First-principles data

Compound, Symmetry, System, Method, Result
CaLaInO2, "I4mm, #107", -, "r2SCAN, from the optical spectrum", Drude plasma frequency 4.08 eV
TiO2, R-3, "temperature: 600, bands: hse06, doping: 21", "Boltzmann transport at a constant relaxation time (r2SCAN's bands fitted to HSE06's, with spin-orbit coupling)", "thermopower at 600 K for hole doping of 10²¹ cm⁻³ within the constant scattering time approximation 227 μV K⁻¹; conductivity effective mass m*_c at 600 K for a hole concentration of 10²¹ cm⁻³ 4.31 m0; N_v*K* (p = 10²¹ cm⁻³, T = 600 K) 1.7; maximum p-type power factor at 600 K (τ = 10 fs) 33.8 μW/(cm K²); p-type PF_max (best axis, 600 K, τ = 10 fs) 73.1 μW/(cm K²); p-type power factor anisotropy at 600 K (best-axis peak over worst-axis value at the same doping) 5.1"
CsNaSn2Sb2, "R3m, #160", -, r2SCAN's bands fitted to HSE06's (with spin-orbit coupling), "HSE06 band gap of the underlying bands, including spin–orbit coupling 0.38 eV"
AgBr, "P4/nmm, #129", -, r2SCAN+rVV10, magnetic moment 0.00 μB/atom
RbNaAl2Bi2Sb6, "Pmn2_1, #31", "temperature: 600, bands: hse06, carriers: electrons, doping: 19", perturbation theory (r2SCAN), high-frequency dielectric constant used as input to AMSET 12.9
LiSn2S4, Fd-3m, -, r2SCAN+rVV10, elastic shear modulus 16 GPa; Young's modulus E 44 GPa
BaCo2Sb2O8, R-3, "double counting: following, bands: pbesol, kelvin: 600, wavelength: 633", PBEsol+DMFT at 600 K with no U on the anions, paramagnetic band gap in the DMFT optical calculation 0.8 eV; 633 nm optical reflectivity within DMFT 16 %; DMFT absorption coefficient at 633 nm 1.8 per μm; E(α = 5 μm⁻¹) in DMFT (insulator) 2.3 eV; solar absorptance α_s of a 200 nm thick film (DMFT) 34 %
(ClF2)(AsF6), C2/c, -, r2SCAN+rVV10, elastic shear modulus 7 GPa; Young's modulus E 17 GPa